* Si4BiAs5 (Cm): r²SCAN+rVV10 shear modulus 15 GPa, Young's modulus 39 GPa
* PrMn2As3O12 (P2): r2SCAN volume 11 Å³/atom
* La2RuVO6 (P21/c): r2SCAN net moment 0.1 μB/atom
* Ti3W5Cu6 (P4/mmm): PBE density 11.71 g/cm³, energy above competing phases 47 meV/atom, cohesive energy 5.67 eV/atom, states at Fermi level 0.67 per eV per atom
* Na2BeF4 (P-3m1): PBE net moment 0.0 μB/atom
* BaBeO2 (I4/mcm): HSE06 calculated band gap 4.8 eV
* Li6Ni13Si6O32 (P-1): r²SCAN+U (remark: the magnetic order is undecided) largest atomic moment 1.70 μB, magnetisation 0.41 T
* TlMoCl4 (C2/m): r²SCAN+rVV10 largest atomic moment 1.91 μB, magnetisation 0.00 T, lead of parallel spins over the best other order -90 meV per magnetic atom
* Sm2Pt2Ag (P4/mbm), element: H: r2SCAN (remark: 4f levels left out) mean binding energy of H in the voids 0.12 eV per atom, swelling on filling with H 6.2 %, H atoms taken up per formula unit 2, energy above rivals once filled with H 88 meV per atom, volume that each H atom adds 3.5 Å³
* ZrNiGa (P-62m): PBE shear modulus 75 GPa, Young's modulus 191 GPa
* MnBe4P (F-43m): r2SCAN net moment 0.0 μB/atom
* KPdCrF6 (R-3m), transition: Néel: LDA force theorem Curie-Weiss temperature by the force theorem -159 K, magnon bandwidth by the force theorem 362 meV, magnon speed by the force theorem 31.0 km/s